Computed values

Within LDA on r2SCAN+rVV10 geometries, substitutional Fe on the Ga site at the 180° domain wall lying in the (21-30) plane of wurtzite GaN (IDB* domain wall, kink-to-kink distance 2½ cells, step carried by the kinks already present, charge state q = 0, planar defect density of 1 per 87 Å² of wall) (remark: not checked against measurements) is found to have an E_b (wall step through the defect, easier direction) of 0.998 eV, an energy barrier for the DW to step through the point defect, hard direction of motion of 1.000 eV, a maximum cumulative energy rise as the domain wall passes the defect, easier direction of 1.245 eV, an overall barrier to wall passage through the defect, higher-barrier direction of 1.245 eV and an E_b of the pristine domain wall (same wall area) of 1.146 eV.